Calculated properties

compound & space group & case & functional & remark & surface energy [J/m2] & observed \\
\hline
Fe3Co & P4/nmm & (100) surface, 4.2 Å film & PBEsol & - & 3.04 & - \\
(110) Heusler AlFe$_2$Mn surface & - & 4.0 Å film & PBEsol & not the ground state & 2.63 & - \\
(010) Cd$_5$S$_3$SeTe surface & Imm2 & 4.3 Å film & r2SCAN & - & 0.32 & - \\
Zr-W-Mo compound ZrW$_4$Mo$_5$ & P4/mmm & (110) slab, 4.5 Å film & r2SCAN & - & 2.91 & - \\
Nb$_4$NiAs (niobium nickel arsenide) & P4/mcc & (101) slab, 5.8 Å film & MACE-MPA-0 (machine-learned potential) & - & 1.91 & - \\
Ba-Pt-In-Sn compound BaPt$_2$InSn & P2$_1$/m & (010) slab, 7.0 Å film & PBEsol & - & 0.86 & - \\
Mo-Pt-Cu compound MoPt$_5$Cu$_4$ & P4/mmm & (101) slab, 5.4 Å film & r2SCAN+D3(BJ)+SOC & doubtful: it includes the strain energy of another functional's geometry & 2.53 & - \\
BiMnO3 & Pnma & (100) surface, 11.2 Å film & r2SCAN & - & 0.69 & - \\
Rh-Cu compound RhCu$_5$ & C2/m & (010) slab, 7.3 Å film & GAM & doubtful: it includes the strain energy of another functional's geometry & 1.54 & - \\
(0001) Ni3Sn-type InNi$_3$ surface & - & 10.4 Å film & HSE06 & doubtful: it includes the strain energy of another functional's geometry & 0.99 & - \\
(110) OSiTi$_3$ surface & Cmcm & 9.0 Å film & SevenNet-l3i5 (machine-learned potential) & - & 1.65 & - \\
SrZnCl4 & I41/a & (001) surface, 3.6 Å film & PBEsol & - & 0.21 & - \\
Rh-Pt compound Rh$_4$Pt & I4/m & (110) slab, 8.5 Å film & PET-OMat-S (machine-learned potential) & - & 2.42 & - \\
(010) GeRhTe surface & Pbca & 9.6 Å film & r2SCAN & - & 1.07 & - \\
MgZrSb & P4/nmm & (100) surface, 10.8 Å film & PBEsol & - & 1.27 & - \\
TiO2-II & Pbcn & (110) surface, 10.5 Å film & HSE06 & - & 0.98 & TiO2 (rutile, P42/mnm): mean surface energy = 2.2 J/m² (calorimetry) \\
(100) BaSSe$_2$ surface & P-42$_1$m & 7.1 Å film & r2SCAN & - & 0.36 & - \\
Pd-In compound Pd$_2$In & Pnma & (010) slab, 10.4 Å film & r2SCAN+SOC & - & 1.33 & - \\
ZrNb$_3$Al$_2$C$_2$ (zirconium niobium aluminum carbide) & P3m1 & (11-20) slab, 6.3 Å film & PBEsol & - & 2.65 & - \\
(100) ClEuO$_3$Ti surface & C2/m & 9.3 Å film & HSE06 & doubtful: it includes the strain energy of another functional's geometry & 1.01 & - \\
(11-20) Au$_2$GeSb surface & R-3m & 5.9 Å film & r2SCAN & - & 0.62 & - \\
(110) Ge$_2$NbSi$_4$W$_2$ surface & I4mm & 4.6 Å film & r2SCAN+SOC & doubtful: it includes the strain energy of another functional's geometry & 1.99 & - \\
Ti-V compound TiV$_5$ & Cmmm & (100) slab, 10.8 Å film & HSE03 & doubtful: it includes the strain energy of another functional's geometry & 2.47 & - \\
(100) Ca$_2$PSb$_2$Sc$_2$ surface & I4/mmm & 7.2 Å film & r2SCAN+SOC & doubtful: it includes the strain energy of another functional's geometry & 0.71 & - \\
TiNb$_2$C (titanium niobium carbide) & P6$_3$/mmc & (10-10) slab, 10.6 Å film & HISS & doubtful: it includes the strain energy of another functional's geometry & 2.81 & - \\
La-Au-Cu-Ga compound LaAuCuGa$_2$ & P4/nmm & (110) slab, 6.5 Å film & SevenNet-l3i5 (machine-learned potential) & - & 0.83 & - \\
Ir-Rh compound Ir$_3$Rh$_5$ & P4/mmm & (110) slab, 7.6 Å film & MACE-MPA-0 (machine-learned potential) & - & 2.54 & - \\
ZnBi2O4 & C2/m & (010) surface, 3.4 Å film & r2SCAN & - & 0.47 & - \\
(311) trinickel silicide surface & Pm-3m & 4.2 Å film & LDA & doubtful: it includes the strain energy of another functional's geometry & 2.74 & - \\
Cr-Ir compound CrIr & P-6m2 & (11-20) slab, 12.0 Å film & HSE06 & doubtful: it includes the strain energy of another functional's geometry & 3.06 & - \\
Rh-Co-Al compound Rh$_2$CoAl & Fm-3m & (110) slab, 8.3 Å film & SevenNet-l3i5 (machine-learned potential) & - & 1.91 & - \\
Au3InSb2 & I4/mmm & (110) surface, 8.4 Å film & vdW-DF & doubtful: it includes the strain energy of another functional's geometry & 0.38 & - \\